First-principles data

delafossite copper indium oxide [R-3m], P atom occupying an O lattice site, 1 in 14 by DFT-PBEsol => substitution energy 4.5 eV
intermetallic Ti5NbRu6 [Immm], (001) facet, 6.5 Å film by r2SCAN+SOC => WF 4.6 eV
intermetallic Ti2ZnGa [P4/mmm], Pb atom occupying a Ga lattice site, 1 in 8 by DFT (LDA) => D(E) averaged from about 0.4 eV below to about 0.4 eV above EF 0.880 states/eV per atom
Sc6TeO12 [R-3], Ti atom occupying a Sc lattice site, 1 in 12 by r2SCAN+rVV10 (remark: doubtful: the cell isn't fully relaxed) => net magnetic moment of the simulation cell (spin only) 1 μ_B, largest single-site spin moment (m_max) 0.154 μ_B
intermetallic MoNi6Al [P4/mmm], neutral missing Mo atom, 32-atom cell by DFT (r2SCAN) => average outward displacement of the defect's nearest neighbors -0.023 Å, maximum atomic displacement in the host lattice 0.035 Å
Ti2Ir6B [P4/mmm] by DFT (r2SCAN) => D(E) averaged from about 0.4 eV below to about 0.4 eV above EF 0.355 states/eV per atom
CrAs2 [Pnn2] by hybrid DFT (HSE06) => calculated energy of the lowest unoccupied state relative to the highest occupied state 0.124 eV, largest single-site spin moment (m_max) 2.741 μ_B
tin zinc selenide SnZnSe2 [Pmmn], neutral missing Se atom (4-fold site), 32-atom cell, from the pure elements by vdW-DF-C09 (remark: doubtful: it includes the strain energy of another functional's geometry) => defect formation energy 3.0 eV
intermetallic TaNbWMo, (110) film, about 9 Å thick, with Ru for the outermost Mo by hybrid DFT (HSE06) => D(E) averaged from about 0.2 eV below to about 0.2 eV above EF 0.583 states/eV per atom
SbS2 [C2/m], sheet, 1 layer by HISS => calculated band gap 2.4 eV
beta-tellurium monoiodide, sheet, 1 layer by DFT (LDA) => effective mass of electrons 0.32 mₑ
wurtzite aluminum phosphide [P63mc], (11-20) facet, 11.6 Å film by DFT (r2SCAN) => γ_surf 0.9 J m⁻²
Ba3Fe3Si2TaO14 [P321], neutral missing Ba atom, 46-atom cell by r2SCAN+rVV10 (remark: not the ground state) => net magnetic moment of the simulation cell (spin only) 28 μ_B, largest single-site spin moment (m_max) 3.852 μ_B
Pd5Sn [R32], neutral H interstitial, 24-atom cell by DFT (r2SCAN) => maximum atomic displacement in the host lattice 0.077 Å
intermetallic MgCu9Sn2 [C2/m], neutral Cu-on-Sn antisite, 36-atom cell by hybrid DFT (HSE06) => D(E) averaged from about 0.4 eV below to about 0.4 eV above EF 0.291 states/eV per atom
intermetallic Ta2VFe3 [R-3m], Zr atom occupying a vanadium lattice site, 1 in 4 by PET-OMat-S (machine-learned potential) => substitution energy 1.4 eV